Computed values

H2CrO2 in Cmc21 / r²SCAN+rVV10 (remark: not the ground state) / net spin moment: 0.80 μB/atom
Ti3Pb, (0001) film, about 10 Å thick, with Al for the outermost Pb / PBEsol / net spin moment: 0.26 μB/atom
Mn$_{2}$FeCo in Immm, no. 71 / PBEsol / net spin moment: 1.61 μB/atom
CoC2N2S2 in C2/m, sheet, 3 layers / LDA / net spin moment: 0.14 μB/atom
CoPd(10$\bar{1}$0) in R$\bar{3}$m, no. 166, 3.9 Å thin film / PBE / net spin moment: 1.15 μB/atom
VNiSi(110) in F$\bar{4}$3m, no. 216, 3.9 Å thin film / PBE / net spin moment: 0.33 μB/atom
cobalt metal in Fm$\bar{3}$m, no. 225 / PW91 / net spin moment: 1.67 μB/atom [lab value: saturation moment per atom = 1.7 μB (fcc, approximate value)]
FeCo$_{6}$(11$\bar{2}$0) in R$\bar{3}$m, no. 166, 6.1 Å thin film / PBEsol / net spin moment: 1.85 μB/atom